With HISS, we obtain for a neutral C interstitial in Ir7Zn (space group Fm-3m) (32-atom cell) (remark: doubtful) a DOS near EF (about ±0.4 eV) of 0.464 states/eV per atom.
With DFT-HSE06, we obtain for substitutional Si on the Ge site in Ni5Ge3 (space group P63/mcm, hexagonal) (substitution level 1/12) an energy of substitution of -0.65 eV.
Calculations on a (10-11) slab of Ti7Co6 (space group R-3m, rhombohedral) (8.3 Å slab) with DFT-HSE06 yield a work function of 3.48 eV.
Calculations on the (10-10) surface of Ti3Co2Ga3 (space group P-62m) (11.4 Å film) with DFT-r2SCAN yield a mean nearest-neighbor separation of 2.461 Å, a film thickness (nucleus to nucleus) of 10.20 Å and a minimum nearest-neighbour distance of 2.336 Å.
Calculations on substitutional Sn on the vanadium site in TiV2Pt9 (space group P4/mmm, tetragonal) (substitution level 1/8) with DFT-r2SCAN yield an energy of substitution of 0.56 eV.
Calculations on FeGa4Al (space group I4/mcm) with DFT-PBEsol yield a heat of formation of -0.15 eV/atom.
With HISS, we obtain for a (11-20) slab of Zr3N2 (space group R3m, rhombohedral) (8.0 Å slab) a calculated energy gap of 0.00 eV.
With r2SCAN+D3(BJ), we obtain for substitutional Ca on the La site (7-fold site) in La3BiO7 (space group Cmcm, orthorhombic) (substitution level 1/12) (remark: doubtful: it includes the strain energy of another functional's geometry) an energy of substitution of 3.70 eV.
Calculations on Li2AuSn2 (space group I41/amd, tetragonal) with PET-OMAD-S (machine-learned potential) yield a heat of formation of -0.47 eV/atom.
With DFT-HSE06, we obtain for a neutral Bi vacancy in BaBiBO4 (space group C2/m) (42-atom cell, from the pure elements) a formation energy E_f of 5.52 eV.
Calculations on Zr4Nb2Fe3Zn3 (space group C2/m, monoclinic) with DFT-PBEsol yield a cell volume per atom of 16.0 Å³/atom.
Calculations on a (11-20) slab of ZrTa2SiC4 (space group P3m1, trigonal) (8.4 Å slab) with DFT-r2SCAN yield a DOS near EF (about ±0.2 eV) of 0.280 states/eV per atom.